CH3C(CH2)NCH2 adsorbed on Ni/Si-terminated NiSi(010) (axes b < a < c) by rev-vdW-DF2 -> shortest bond from adsorbate C to surface Si 1.97 Å, shortest bond from adsorbate N to surface Si 1.88 Å, longest C-N bond length within the adsorbate 1.47 Å, longest C-C bond length within the adsorbate 1.50 Å
Co(EtCp)2 adsorbed on Si-terminated CoSi2(111) precovered with 16.1 Si per nm², slab area 1.49 × 10⁻¹⁴ cm² per cell by rev-vdW-DF2 -> shortest bond from adsorbate C to surface Si 2.05 Å, longest C-C bond length within the adsorbate 1.53 Å, longest Co-C bond length within the adsorbate 2.08 Å
CHOH adsorbed on the (110) facet of tetragonal-phase MoSi2 terminated by molybdenum and silicon by rev-vdW-DF2 -> shortest bond from adsorbate C to surface Si 1.96 Å, shortest bond from adsorbate C to surface Mo 2.68 Å, shortest bond from adsorbate O to surface Mo 2.27 Å, C-H bond length within the adsorbate 1.10 Å, C-O bond length within the adsorbate 1.50 Å, O-H bond length within the adsorbate 0.98 Å
CH3NCH2 on Si-terminated Mo3Si(110) with 14.8 preadsorbed Si atoms per nm², slab area 1.35 × 10⁻¹⁴ cm² per cell by rev-vdW-DF2 (remark: the surface itself rearranges; the layer has a lower arrangement that the search missed) -> shortest bond from adsorbate C to surface Si 1.97 Å, shortest bond from adsorbate N to surface Si 1.76 Å, longest C-H bond length within the adsorbate 1.11 Å, C-N bond length within the adsorbate 1.46 Å